DFT results

With hybrid DFT (HSE06), we obtain for Nb on Zr's site next to interstitial F in monoclinic ZrO2 (space group P21/c) (charge -1, spin 1/2, about C1 symmetry, nucleus: Zr with 7 O at 2.05 to 2.30 Å, 3.38 Å from the atom with the most spin) (remark: hardly checked against measurements for such a metal; the isotropic part is numerically unsure by about 3 MHz; the isotropic part lacks core polarization) a ⁹¹Zr isotropic hyperfine coupling constant of -5.22 MHz.
With PBEsol on HSE06 geometries, we obtain for a substitutional F impurity at the O site adjacent to a substitutional La impurity at the Hf site in ordered Hf₀.₅Zr₀.₅O₂ (space group Pc, monoclinic) (polar orthorhombic phase, Hf and Zr in alternate (001) planes, charge +1, spin 1/2, on the O site with 1 Hf and 2 Zr at a mean 2.11 Å, about C1 symmetry, nucleus: Zr with 7 O at 2.01 to 2.35 Å, 2.11 Å from the atom with the most spin) (remark: a lower, rearranged state exists; the isotropic part is numerically unsure by about 3 MHz; the isotropic part lacks core polarization) a ⁹¹Zr isotropic hyperfine coupling constant of 9.49 MHz.